Calculated properties

InIrMgZr (F-43m), uniaxial strain ε = +3% along [110] | HISS | computed direct band gap 1.922 eV
wurtsalt N2ZnZr, 10 GPa | CAM-B3LYP | computed direct band gap 6.997 eV